Computed values

Within MACE-MPA-0 (machine-learned potential), a neutral aluminum vacancy defect in ordered Ga0.5Al0.5N (P3m1) (36-atom supercell, referenced to the pure elements) is found to have a formation energy of 8.32 eV.
Within PET-OMat-S (machine-learned potential), a neutral Si vacancy in Ti2SiGe (P2/m) (under +1.5% of biaxial strain in the (001) plane (on the ordered crystal's own axes), 24-atom cell, from the pure elements) is found to have a formation energy of 2.00 eV.
Within SevenNet-0 (machine-learned potential), a neutral cobalt vacancy defect in CoNiSi2V2 (P-4m2) (24-atom supercell, referenced to the pure elements) is found to have a formation energy of 0.93 eV.
A neutral hafnium vacancy defect in ordered BaHf0.5Zr0.5O3 (Fm-3m) (40-atom supercell, referenced to the pure elements) was studied in PET-OMat-S (machine-learned potential), where its formation energy equals 16.09 eV.